Crystal; Symmetry; System; Functional; Remark; Result
AgSr₂Si; #38; -; MACE-MPA-0 (machine-learned potential); doubtful: it relaxed to a cell whose proportions differ from the given one's by over 8%; V/N 30.7 Å3/atom
Al₂Se₂S; #8; -; HSE06+D3(BJ); -; frequency of the lowest Γ-point optical mode (negative values denote imaginary frequencies) 57.67 cm^-1
Cu3Au-type Cu₃Pd; -; pressurized to 3 GPa; r2SCAN; without LO-TO splitting; highest Γ-point phonon frequency 253 cm^-1
W5Pt; Cmmm; -; HSE06; without LO-TO splitting; highest Γ-point phonon frequency 204 cm^-1
GaIr₂Mn; #225; -; HSE12; -; total magnetic moment per atom 1.10 μ_B/atom
Cu₃SrBa₂O₆; #12; ε_biax = +1.6% in the (100) plane; HSE06; -; "DOS within ~0.4 eV of EF 0.152 states/eV per atom; total energy per atom referenced to zero strain 5.082 meV per atom; mean in-plane stress (negative in compression) 3.442 GPa"
AgGaSnO4; I-4; -; r2SCAN; without LO-TO splitting; highest Γ-point phonon frequency 772 cm^-1
Cr2N; P63/mmc; -; LDA; -; DOS within ~0.2 eV of EF 1.052 states/eV per atom
Ti₃SiGe₄; #38; same cell size and shape as Sn₃SiGe₄; r2SCAN; without LO-TO splitting; highest Γ-point phonon frequency 326 cm^-1
CdCaSi; #63; -; r2SCAN+rVV10; -; calculated energy band gap 0.00 eV
half-Heusler YPdSb; F-43m; -1.2% biaxial strain in the (001) plane; SevenNet-l3i5 (machine-learned potential); -; "total energy per atom referenced to zero strain 2.744 meV per atom; mean in-plane stress (negative in compression) -1.531 GPa"
SnMgO₃; #63; -; PET-OMAD-S (machine-learned potential); -; V/N 10.9 Å3/atom
ScBa₂AsO₆; #225; -; SOGGA; -; ΔHf -2.69 eV/atom
MgCdAl4O8; F-43m; -; vdW-DF2; doubtful; harmonic average of the effective mass of holes over crystal directions 1.056 m_0
BaSrScNbO6; Cm; +0.5% biaxial strain in the (001) plane; TASK; -; calculated energy band gap 3.89 eV
HfSiGe₂O₈; #12; -; PBEsol; -; "harmonic average of the effective mass of holes over crystal directions 1.587 m_0; G_Hill 130.7 GPa; aggregate Young's modulus Y (VRH) 331.1 GPa; Voigt-Reuss-Hill Poisson ratio ν_VRH 0.266; longitudinal acoustic velocity (polycrystalline average) 7.748 km/s"